DFT results

Crystal & Space group & System & experiment & Theory & Remark & Calculated electronic band gap [eV] \\
\hline
PtRuTi₄Si₄ & C2/m & - & - & hybrid DFT (HSE06) & - & 0.0 \\
IrCoGeSi & Pmn2$_{1}$, No. 31 & - & - & HISS+SOC & - & 0.0 \\
La$_{2}$Ni$_{2}$Zn & Immm, No. 71 & - & - & BEEF-vdW & - & 0.0 \\
SrAgZn$_{2}$Ga & Imm2, No. 44 & - & - & r2SCAN+SOC & - & 0.0 \\
CO$_{2}$ & C2, No. 5 & (001) plane strained biaxially by -2% & - & AM05 & - & 7.8 \\
PdNiAgIn2 & P3m1 & at 8 GPa & - & DFT (r2SCAN) & - & 0.0 \\
ZnH4O2Br2 & C2/m & - & - & hybrid DFT (HSE06) & - & 4.8 \\
CaLa2Zn & P4/mmm & -1.6% biaxial strain in the (100) plane & - & hybrid DFT (HSE06) & - & 0.0 \\
CaCu$_{2}$SiO$_{4}$ & I$\bar{4}$2m, No. 121 & - & - & hybrid DFT (HSE06) & doubtful: it relaxed to a cell whose proportions differ from the given one's by over 8% & 2.1 \\
BaSrMg$_{2}$SeS$_{3}$ & Pmm2, No. 25 & - & - & DFT (r2SCAN) & - & 2.5 \\
ZrTiMo$_{2}$N$_{2}$ & Pm, No. 6 & - & - & hybrid DFT (HSE06) & - & 0.0 \\
FeCd2Ag & P4/mmm & - & - & HSE12s & - & 0.0 \\
SrCu$_{2}$O$_{3}$ & Pmmn, No. 59 & -1.5% [001] uniaxial strain, lateral dimensions fixed & - & hybrid DFT (HSE06) & - & 0.0 \\
TiIr & P4/mmm, No. 123 & - & TiIr (phase not stated): band gap = 0 eV (a metal, no gap) & GW (G₀W₀@PBE) & - & 0.0 \\
ordered PtIn$_{0.2}$Al$_{0.8}$ & P4/mmm, No. 123 & - & - & DFT (PBEsol) & - & 0.0 \\
BeCdZn$_{2}$Se$_{4}$ & R3m, No. 160 & - & - & MS-PBEl & - & 1.4 \\
ZrTiGe$_{2}$Sb$_{2}$ & P4mm, No. 99 & - & - & HISS & - & 0.0 \\
BeZnSeTe & Pmm2 & +3.6% uniaxial strain along [001], other dimensions held & - & DD-r2SCANH & doubtful: the step to a band edge, which was taken from another method's bands, may not hold here & 2.6 \\
BAl$_{4}$Sb$_{5}$ & Cm, No. 8 & - & - & DFT (r2SCAN) & - & 0.6 \\
chalcopyrite CuInSe2 & I-42d & -0.8% uniaxial strain along [110] & unstrained CuInSe2 (chalcopyrite, I-42d): band gap = 1.04 eV (300 K) & hybrid DFT (HSE06) & - & 0.7 \\
Be$_{3}$Zn$_{2}$Se$_{5}$ & R3m, No. 160 & constrained to the Be$_{3}$Zn$_{2}$S$_{5}$ lattice & - & vdW-DF2 & - & 1.9 \\
V$_{6}$PdSb & Pm$\bar{3}$, No. 200 & - & - & hybrid DFT (HSE06) & - & 0.0 \\
HfZr$_{2}$SiO$_{8}$ & I$\bar{4}$2m, No. 121 & under 5 GPa pressure & - & DFT (PBEsol) & - & 4.1 \\
WSTe & R3m & +2% biaxial strain in the (0001) plane, other dimensions held & - & HISS & - & 0.7 \\
Ge$_{2}$S$_{3}$ & R$\bar{3}$, No. 148 & -1% [0001] uniaxial strain & - & GAM & - & 0.4 \\
ordered Sn$_{0.1}$Si$_{0.9}$ & R3m, No. 160 & constrained to the GeSi$_{9}$ lattice & - & DFT-LDA & - & 0.0 \\
Al2B2AsBi3 & C2 & on the lattice of Ga2B2AsBi3 & - & AM05 & doubtful: the gap is so narrow that the bands may be crossed or inverted & 0.0 \\
VSCl & C2/m, No. 12 & - & - & HSE06+D3(BJ) & doubtful: the run may have ended in a false, metastable or unconverged electronic or spin state & 0.0 \\
RbScC2O6 & R-3 & - & - & HSE12s & - & 5.9 \\
Ba$_{3}$HfZrTiO$_{9}$ & P3m1, No. 156 & - & - & MGGAC & - & 3.3 \\
TiRuRhIn & F$\bar{4}$3m, No. 216 & - & - & hybrid DFT (HSE06) & - & 0.0 \\
YGa$_{3}$N$_{4}$ & Pmm2, No. 25 & constrained to the InGa$_{3}$N$_{4}$ lattice & - & hybrid DFT (HSE06) & - & 2.8 \\